ScIrRh<sub>6</sub> [Fm-3m] by PET-MAD-S 1.6 (machine-learned potential) -> bulk modulus 237 GPa
K2BeGeTe4 [I-4], +2% biaxial strain in the (001) plane by HSE06 hybrid DFT -> computed band gap 1.49 eV
GeSi<sub>9</sub> [R3m] by GGA-PBEsol -> volume 20.3 Å³ per atom
MoGeO2 [C2/m], -3% biaxial strain in the (010) plane by r2SCAN meta-GGA -> density of states within about 0.2 eV of the Fermi level 0.332 states/eV per atom, mean Fermi velocity 6.388 10⁵ m/s, energy relative to the unstrained cell 22.98 meV/atom, mean in-plane stress, positive in tension -11.96 GPa
Hf<sub>2</sub>CuAl [Amm2] by r2SCAN+SOC -> density of states within about 0.2 eV of the Fermi level 0.895 states/eV per atom, mean Fermi velocity 3.130 10⁵ m/s
Sn<sub>2</sub>PbSiO<sub>8</sub> [Imm2] by GW (G0W0 from r2SCAN) -> computed smallest direct gap 1.986 eV
Zr<sub>2</sub>Co<sub>2</sub>BiSb [P-4m2], 2/2 superlattice by r2SCAN meta-GGA -> energy of formation -0.60 eV per atom
HfTi2Cu3 [P-3m1] by PET-OMat-S (machine-learned potential) -> elastic constant C44 30.17 GPa, Poisson's ratio (Hill average) 0.372, longitudinal speed of sound in a polycrystal 4.470 km/s, transverse speed of sound in a polycrystal 2.015 km/s, elastic Debye temperature 272.0 K